Within CCSD(T)//PBE0-D3(BJ), the gas-phase reaction AlMeCl2 + H2O → AlMeCl(OH) + HCl (remark: not checked against measurements) is found to have an enthalpy of reaction at 298 K of 16.9 kJ/mol.

Within PBE0-D3(BJ), the gas-phase reaction GeH4 + H2S → GeH3(SH) + H2 (remark: not checked against measurements) is found to have an enthalpy of reaction at 298 K of -24.7 kJ/mol and an entropy of reaction at 298 K and 1 bar of -6 J/(mol K).

Within CCSD(T)//ωB97X-D3(BJ), the gas-phase reaction MoCl5 + Si(OSiH3)3 → MoCl4 + SiCl(OSiH3)3 (second reactant: a molecular model of an E′ centre, which is a threefold Si with an unpaired electron; surface modeled: silica) (remark: not checked against measurements) is found to have a ΔH$_{rxn}$ at 298 K of -322.4 kJ/mol.

Within r²SCAN-D4//ωB97X-D3(BJ), the gas-phase insertion Ta(CH3)3Cl2 + SiH2 → Ta(SiH2CH3)(CH3)2Cl2 (remark: the same calculation in ωB97M-V missed its lab check on transition metals' reaction enthalpies) is found to have a ΔH$_{rxn}$ at 298 K of -249.3 kJ/mol.

Within PBE0-D3(BJ), the gas-phase reaction Nb((CH3)3CN)(N(CH3)2)3 → Nb(N(CH3)2)3 + (CH3)3CN (remark: not checked against measurements; a species has a lower, rearranged form) is found to have an enthalpy of reaction at 298 K of 525.8 kJ/mol and an entropy of reaction at 298 K and 1 bar of 205 J/(mol K).

the gas-phase reaction SiCl3(CH2CH2CH3) + cyclo[OSiH2OSiH2] → SiCl2(CH2CH2CH3)(OSiH2OSiH2Cl) (second reactant: a molecular model of a siloxane ring of two Si; surface modeled: silica) was studied in r²SCAN-D4//ωB97X-D3(BJ) (remark: not checked against measurements), where its ΔH$_{rxn}$ at 298 K equals -157.7 kJ/mol.

Within r²SCAN-D4//PBE0-D3(BJ), the gas-phase reaction CH2C(NH2)NH2 → CH2CNH2 + NH2 (remark: not checked against measurements) is found to have an enthalpy of reaction at 298 K of 400.9 kJ/mol.

Within r²SCAN-D4//ωB97X-D3(BJ), the gas-phase protolysis MoCl4 + (CH3)2NNH2 → Mo(CH3N(CH3)NH)Cl3 + HCl (remark: the same calculation in ωB97M-V missed its lab check on transition metals' reaction enthalpies) is found to have a ΔH$_{rxn}$ at 298 K of -17.2 kJ/mol.

Within RPBE//PBE0-D3(BJ), the gas-phase reaction Al(acac)Cl2 → Al(CH3C(O)CHC(CH2)O)Cl + HCl (acac: acetylacetonate) (remark: not checked against measurements) is found to have an enthalpy of reaction at 298 K of 269.9 kJ/mol.

Within PBE0-D3(BJ), the gas-phase reaction Al(N(CH3)2)Cl2 → AlHCl2 + CH3NCH2 (remark: not checked against measurements) is found to have an enthalpy of reaction at 298 K of 193.1 kJ/mol and an entropy of reaction at 298 K and 1 bar of 170 J/(mol K).

the gas-phase reaction Al(CH3CH(CH2)CH3)2(dmap) → AlH(CH3CH(CH2)CH3)(dmap) + CH3C(CH2)CH3 (dmap: 1-dimethylamino-2-propoxide) was studied in r²SCAN+rVV10//PBE0-D3(BJ) (remark: the same calculation in ωB97M-V missed its lab check), where its enthalpy of reaction at 298 K equals 104.2 kJ/mol.

Within ωB97M-V//ωB97X-D3(BJ), the gas-phase abstraction MoHCp(CO)3 + H → MoCp(CO)3 + H2 (remark: this method missed its lab check on transition metals' reaction enthalpies) is found to have a ΔH$_{rxn}$ at 298 K of -147.1 kJ/mol, a Gibbs free energy of reaction at 100 °C and 1 bar of -158.6 kJ/mol, a Gibbs free energy of reaction at 200 °C and 1 bar of -161.4 kJ/mol, a Gibbs free energy of reaction at 300 °C and 1 bar of -164.1 kJ/mol and a Gibbs free energy of reaction at 400 °C and 1 bar of -166.7 kJ/mol.

the gas-phase reaction Hf(N(CH3)2)3Cp + Si(OH)(NH2)3 → Hf(OSi(NH2)3)(N(CH3)2)2Cp + HN(CH3)2 (second reactant: a molecular model of a silanol on nitride; surface modeled: silicon nitride) was studied in ωB97M-V//ωB97X-D3(BJ) (remark: not checked against measurements), where its ΔH$_{rxn}$ at 298 K equals -94.0 kJ/mol, its Gibbs free energy of reaction at 100 °C and 1 bar equals -85.2 kJ/mol, its Gibbs free energy of reaction at 200 °C and 1 bar equals -82.2 kJ/mol, its Gibbs free energy of reaction at 300 °C and 1 bar equals -79.0 kJ/mol and its Gibbs free energy of reaction at 400 °C and 1 bar equals -75.6 kJ/mol.

the gas-phase reaction Al(N(CH3)2)2(CH3O) → Al(N(CH3)2)(CH3O) + N(CH3)2 was studied in rev-vdW-DF2//PBE0-D3(BJ) (remark: not checked against measurements), where its enthalpy of reaction at 298 K equals 350.2 kJ/mol.

the gas-phase reaction GaH2(NMe2) → GaH3 + MeN=CH2 was studied in r²SCAN-D4//PBE0-D3(BJ) (remark: not checked against measurements), where its enthalpy of reaction at 298 K equals 153.7 kJ/mol.

the gas-phase abstraction RuF5 + H → RuF4 + HF was studied in ωB97M-V//ωB97X-D3(BJ) (remark: this method missed its lab check on transition metals' reaction enthalpies), where its ΔH$_{rxn}$ at 298 K equals -326.4 kJ/mol, its Gibbs free energy of reaction at 100 °C and 1 bar equals -341.7 kJ/mol, its Gibbs free energy of reaction at 200 °C and 1 bar equals -345.3 kJ/mol, its Gibbs free energy of reaction at 300 °C and 1 bar equals -348.7 kJ/mol and its Gibbs free energy of reaction at 400 °C and 1 bar equals -351.8 kJ/mol.

Within CCSD(T)//PBE0-D3(BJ), the gas-phase reaction TaCl5 + H2S → TaCl4(SH) + HCl (remark: not checked against measurements) is found to have an enthalpy of reaction at 298 K of 21.7 kJ/mol.

the gas-phase reaction Mo((CH3)3CN)2Cl2 → Mo((CH3)3CN)2Cl + Cl was studied in ωB97M(2)//PBE0-D3(BJ) (remark: not checked against measurements), where its enthalpy of reaction at 298 K equals 415.1 kJ/mol.

the gas-phase reaction Hf(CH3)2Cp2 + cyclo[NHSiH2NHSiH2] → Hf(cyclo[NSiH2NHSiH2])(CH3)Cp2 + CH4 (second reactant: a molecular model of a silazane ring of two Si; surface modeled: silicon nitride) was studied in ωB97M-V//ωB97X-D3(BJ) (remark: not checked against measurements; a structure keeps a stray imaginary mode), where its ΔH$_{rxn}$ at 298 K equals -138.1 kJ/mol, its Gibbs free energy of reaction at 100 °C and 1 bar equals -123.8 kJ/mol, its Gibbs free energy of reaction at 200 °C and 1 bar equals -119.0 kJ/mol, its Gibbs free energy of reaction at 300 °C and 1 bar equals -114.0 kJ/mol and its Gibbs free energy of reaction at 400 °C and 1 bar equals -108.7 kJ/mol.

the homogeneous gas-phase silylation step YCl$_3$ + Si$_2$H$_6$ → Y(SiH$_3$)Cl$_2$ + SiH$_3$Cl was studied in r²SCAN-D4//ωB97X-D3(BJ) (remark: not checked against measurements), where its ΔH$_{rxn}$ at 298 K equals 146.4 kJ/mol.

Within rev-vdW-DF2//PBE0-D3(BJ), the gas-phase reaction Ru(CH3)Cp(CO)2 → RuCp(CO)2 + CH3 (remark: not checked against measurements) is found to have an enthalpy of reaction at 298 K of 238.2 kJ/mol.

Within CCSD(T)//PBE0-D3(BJ), the gas-phase reaction IrCl(CO)2 + SiH4 → IrH(CO)2 + SiH3Cl (remark: not checked against measurements) is found to have an enthalpy of reaction at 298 K of 30.2 kJ/mol.

the gas-phase reaction Pt(CH3)2(cod) → Pt(cyclo[CH2CH2CHCHCH2CHCHCH])(CH3) + CH4 (cod: 1,5-cyclooctadiene) was studied in RPBE//PBE0-D3(BJ) (remark: not checked against measurements), where its enthalpy of reaction at 298 K equals 54.2 kJ/mol.

Within ωB97M(2)//PBE0-D3(BJ), the gas-phase reaction Ga(NEt2)3 → GaH(NEt2)2 + EtN=CHMe (remark: not checked against measurements) is found to have an enthalpy of reaction at 298 K of 91.6 kJ/mol.

the gas-phase reaction CH3CH2OH + cyclo[NHSiH2NHSiH2] → CH3CH2OSiH2NHSiH2NH2 (second reactant: a molecular model of a silazane ring of two Si; surface modeled: silicon nitride) was studied in r²SCAN-D4//ωB97X-D3(BJ) (remark: not checked against measurements; a structure keeps a stray imaginary mode), where its ΔH$_{rxn}$ at 298 K equals -142.1 kJ/mol.

the homogeneous gas-phase silylation step TaBr$_5$ + SiH$_2$Cl$_2$ → Ta(SiHCl$_2$)Br$_4$ + HBr was studied in CCSD(T)//ωB97X-D3(BJ) (remark: not checked against measurements), where its ΔH$_{rxn}$ at 298 K equals 106.4 kJ/mol.

the gas-phase reaction CH3CH2OH → CH2OH + CH3 was studied in PBE0-D3(BJ) (remark: not checked against measurements), where its enthalpy of reaction at 298 K equals 353.0 kJ/mol and its entropy of reaction at 298 K and 1 bar equals 165 J/(mol K).

the gas-phase reaction Si(CH3)3(N(CH3)2) + cyclo[NHSiH2NHSiH2] → Si(CH3)3(cyclo[NSiH2NHSiH2]) + HN(CH3)2 (second reactant: a molecular model of a silazane ring of two Si; surface modeled: silicon nitride) was studied in ωB97M-V//ωB97X-D3(BJ) (remark: not checked against measurements; a structure keeps a stray imaginary mode), where its ΔH$_{rxn}$ at 298 K equals -26.9 kJ/mol, its Gibbs free energy of reaction at 100 °C and 1 bar equals -31.6 kJ/mol, its Gibbs free energy of reaction at 200 °C and 1 bar equals -32.3 kJ/mol, its Gibbs free energy of reaction at 300 °C and 1 bar equals -32.8 kJ/mol and its Gibbs free energy of reaction at 400 °C and 1 bar equals -33.3 kJ/mol.

Within ωB97M-V//ωB97X-D3(BJ), the gas-phase oxidative addition Co(CH2CHCH2)(CO)2 + Si2H6 → Co(CH2CHCH2)(SiH3)2(CO)2 (remark: this method missed its lab check on transition metals' reaction enthalpies; the bond is only partly broken in the product) is found to have a ΔH$_{rxn}$ at 298 K of -67.6 kJ/mol, a Gibbs free energy of reaction at 100 °C and 1 bar of 1.5 kJ/mol, a Gibbs free energy of reaction at 200 °C and 1 bar of 20.0 kJ/mol, a Gibbs free energy of reaction at 300 °C and 1 bar of 38.3 kJ/mol and a Gibbs free energy of reaction at 400 °C and 1 bar of 56.5 kJ/mol.

the gas-phase reaction SeH(OH) → Se + H2O was studied in CCSD(T)//PBE0-D3(BJ) (remark: not checked against measurements), where its enthalpy of reaction at 298 K equals 70.3 kJ/mol.

the gas-phase reaction AlH2(CH3) → AlH + CH4 was studied in ωB97M-V//PBE0-D3(BJ) (remark: not checked against measurements), where its enthalpy of reaction at 298 K equals 107.8 kJ/mol.

Within r²SCAN-D4//PBE0-D3(BJ), the gas-phase reaction cyclo[C(CH3)(SiI3)CHCHCHCH] → cyclo[CHCHCHCHCI(CH3)] + SiI2 (remark: not checked against measurements) is found to have an enthalpy of reaction at 298 K of 275.5 kJ/mol.